{"compound": "BiSbO4", "space_group": "Cmc21", "method": "GGA-PBEsol", "shear modulus (Hill average) [GPa]": 64.06, "Young's modulus (Hill average) [GPa]": 159.4, "Poisson's ratio (Hill average)": 0.245, "longitudinal speed of sound in a polycrystal [km/s]": 4.809, "transverse speed of sound in a polycrystal [km/s]": 2.797}
{"compound": "Tl2KCsSe4", "space_group": "I4, no. 79", "method": "PET-MAD-S 1.6+D3(BJ) (machine-learned potential)", "shear modulus (Hill average) [GPa]": 12.02, "Young's modulus (Hill average) [GPa]": 30.51, "highest zone-centre vibration of the computed cell [cm⁻¹]": 196.3, "energy relative to the I422 order with 100% unlike pairs [meV/atom]": -3.438, "Poisson's ratio (Hill average)": 0.270, "longitudinal speed of sound in a polycrystal [km/s]": 2.534}
{"compound": "Cu6RhNi", "space_group": "P4/mmm, no. 123", "method": "PET-OMat-S (machine-learned potential)", "shear modulus (Hill average) [GPa]": 48.63, "Young's modulus (Hill average) [GPa]": 132.7, "elastic constant C11 [GPa]": 252.8, "elastic constant C12 [GPa]": 85.48, "elastic constant C13 [GPa]": 153.0, "elastic constant C33 [GPa]": 179.1}
{"compound": "AlLiRb2H6", "space_group": "Fm-3m, no. 225", "method": "MACE-MPA-0 (machine-learned potential)", "shear modulus (Hill average) [GPa]": 11.57, "Young's modulus (Hill average) [GPa]": 30.87, "Poisson's ratio (Hill average)": 0.334, "longitudinal speed of sound in a polycrystal [km/s]": 4.205, "transverse speed of sound in a polycrystal [km/s]": 2.101, "elastic Debye temperature [K]": 295.8}
{"compound": "AlGaPd2Co2Ti2", "space_group": "P-4m2, no. 115", "method": "PET-OMat-S (machine-learned potential)", "shear modulus (Hill average) [GPa]": 32.39, "Young's modulus (Hill average) [GPa]": 90.64, "elastic constant C11 [GPa]": 226.6, "elastic constant C12 [GPa]": 73.98, "elastic constant C13 [GPa]": 146.5, "elastic constant C33 [GPa]": 159.5}
{"compound": "Pt4SiGe", "space_group": "Pmn21, no. 31", "method": "PET-OMat-S (machine-learned potential)", "shear modulus (Hill average) [GPa]": 31.28, "Young's modulus (Hill average) [GPa]": 88.25, "Poisson's ratio (Hill average)": 0.411, "longitudinal speed of sound in a polycrystal [km/s]": 3.630, "transverse speed of sound in a polycrystal [km/s]": 1.413, "elastic Debye temperature [K]": 191.0}
{"compound": "Sr2SiO4", "space_group": "I4/mmm, no. 139", "method": "rigid-ion Morse (force field)", "shear modulus (Hill average) [GPa]": 54.21, "Young's modulus (Hill average) [GPa]": 143.1, "elastic constant C11 [GPa]": 162.1, "elastic constant C12 [GPa]": 103.5, "elastic constant C13 [GPa]": 116.3, "elastic constant C33 [GPa]": 210.8}
{"compound": "Ga6Co5Mn", "space_group": "Immm, no. 71", "method": "PET-OMat-S (machine-learned potential)", "shear modulus (Hill average) [GPa]": 40.33, "Young's modulus (Hill average) [GPa]": 109.8, "Poisson's ratio (Hill average)": 0.361, "longitudinal speed of sound in a polycrystal [km/s]": 4.626, "transverse speed of sound in a polycrystal [km/s]": 2.157, "elastic Debye temperature [K]": 313.6}